A two-dimensional crystal of Ge1 Pt1 S2 Se2 (P2/m) (2 ML) was studied in PBEsol, where its calculated minimum direct band gap equals 1.114 eV.
Within PBE+D3(BJ), the (110) surface of SrB6 (Pm-3m) (14.8 Å film) is found to have a work function Φ of 4.77 eV. In experiments on SrB6 (Pm-3m), the work function is 2.67 eV (Richardson constant 0.14 A/cm2K2).
Within PBEsol, a neutral O_i center in wurtzite aluminum nitride (P63mc) (36-atom supercell, N-rich conditions) (remark: doubtful) is found to have a formation enthalpy of 1.21 eV.
Within PBEsol, a neutral W_Te center in 2H-tungsten telluride (W-rich chemical potentials, 24 atoms per supercell, biaxial ε_∥ = +2.4% in (0001)) (remark: doubtful: it includes the strain energy of another functional's geometry) is found to have a formation enthalpy of 4.68 eV.
C1 N1 Na1 O1 (R3m) was studied in r2SCAN+rVV10, where its calculated minimum direct band gap equals 5.083 eV.
Within PBEsol, a Si_Ga center in A15 Nb3Ga (1-in-8 replacement) is found to have a substitution energy E_sub of -0.79 eV.
A N_O center (site 3 of 4) in ordered Zr0.25Hf0.75O2 (P2/m) (1-in-16 replacement) was studied in r2SCAN, where its substitution energy E_sub equals 5.44 eV.
Within PBE, a Cd_Al center in ordered Sc0.5Al0.5N (P3m1) (Cd doping level: 16.7%) is found to have a total magnetization of the cell of 0.962 μ_B and a highest spin magnetic moment among all atomic sites of 0.191 μ_B.